Simulation summary

PBEsol+U predicts that Sr2CaV2O8 in Cm (remark: doubtful: it includes the strain energy of another functional's geometry) has an alloy formation enthalpy from the C2/m parent compounds Ca3V2O8 and Sr3V2O8 of 5.038 meV atom⁻¹.